Simulation summary

rhombohedral NiPt3Ge4Te4 [R3]
functional: r2SCAN+rVV10
bulk elastic modulus: 119 GPa

orthorhombic IrPTe [Pbca], temperature: 300
functional: r²SCAN
c-axis lattice thermal conductivity at room temperature from the Boltzmann transport equation with r2SCAN: 16.76 W/m-K
lattice thermal conductivity enhancement on isotopic purification at room temperature (r2SCAN): 7.9 %

hexagonal ScAlB4 [P6/mmm]
functional: r²SCAN
elastic shear modulus: 140 GPa
Young modulus: 340 GPa

Tl2Si2O5 [P63/mmc]
functional: G₀W₀@r2SCAN (with r2SCAN's spin-orbit coupling added)
calculated G0W0+SOC direct band gap: 5.43 eV
calculated G₀W₀+SOC gap difference Eg(direct) − Eg(fundamental): 0.03 eV

tetragonal Ba4InSb3O12 [I4_1/amd]
functional: r2SCAN+rVV10
density: 6.92 g/cm3
formation energy with respect to competing phases: 13 meV per atom
atomisation energy per atom: 5.07 eV per atom

CuNb2HSe2S2 [Pmma]
functional: r²SCAN
calculated Kane energy at the minimum direct band gap: 0.00 eV

tetragonal Rb2Hg2Cd4Te7 [P4_2nm]
functional: HSE
formation energy: -0.64 eV per atom

hexagonal HfS2 [P6_3/mmc]
functional: HSE06+D3
V/N: 21.2 Å3/atom

rhombohedral BaCo2Sb2O8 [R-3]
functional: r2SCAN+U
bulk elastic modulus: 52 GPa

Be2GeN2 [Cmc21], temperature: 300
functional: Boltzmann equation in PET-MAD, on a structure that the potential relaxed and DFT didn't
relative coherence contribution to the lattice thermal conductivity at room temperature (BTE, machine-learned potential): 0.00 %
Γ_4ph/Γ_total of heat-carrying modes (300 K, BTE, ML potential): 3.0 %
phonon mean-free-path at a normalised accumulated thermal conductivity of 0.5 at room temperature (Peierls–Boltzmann equation, ML interatomic potential): 84.7 nm
phonon thermal conductivity along a at room temperature from the BTE with MLIP force constants: 28.12 W/m-K
MLIP-based phonon thermal conductivity in the b direction at room temperature from Boltzmann transport theory: 45.05 W/m-K
lattice contribution to the c-axis thermal conductivity at room temperature from Boltzmann transport theory with a machine learning potential (MLP): 81.46 W/m-K

monoclinic Bi2O3 [C2/m]
functional: r2SCANh, of the electrons alone, at long wavelengths
birefringence Δn: 0.130
refr. index: 2.537
expt.: Bi2O3 (monoclinic, P21/c): refractive index 2.45 (at 589 nm, only one index listed)

trigonal Cu2GaRhO4 [P-3m1], temperature: 300
functional: r2SCAN+U
c-axis lattice thermal conductivity at room temperature from the Boltzmann transport equation with r2SCAN+U: 42.00 W/m-K